r2SCAN gives As substituting for Sb (4-fold site) in Ca2IrNi4Sb3 (C222) (1 in 9) a unit cell dimension a of 5.983 Å, a b-axis length of 5.935 Å, a cell parameter along the c axis of 10.26 Å, a ⟨d⟩ from the doped site to its 4 NNs of 2.343 Å and a relative variation of the volume per atom of -1.010 %.

PBEsol gives a H atom occupying an O lattice site (4-fold site) in monoclinic GdNbO₄ (gadolinium niobate) (C2/c) (doped with 6.25% hydrogen) a unit cell dimension a of 7.026 Å, a b-axis length of 11.03 Å, a cell parameter along the c axis of 5.069 Å, an avg. dopant–NN distance of 1.910 Å and a relative variation of the volume per atom of -0.068 %.

PBEsol predicts that a Zn atom occupying a Ni lattice site (site 1 of 5) in orthorhombic Fe₅Pt₄Ni₇ (Pmmm) (doped with 14.3% zinc) has a unit cell dimension a of 3.632 Å, a b-axis length of 3.689 Å, a cell parameter along the c axis of 14.52 Å, a ⟨d⟩ from the doped site to its 12 NNs of 2.609 Å and a relative variation of the volume per atom of 1.301 %.

r2SCAN predicts that an As atom occupying a Se lattice site (next to 4 Zn) in rhombohedral Cd₂Zn₂SSe₃ (R3m) (substitution level 1/12) has a unit cell dimension a of 4.087 Å, a cell parameter along the c axis of 41.14 Å, a ⟨d⟩ from the doped site to its 4 NNs of 2.421 Å and a relative variation of the volume per atom of -0.184 %.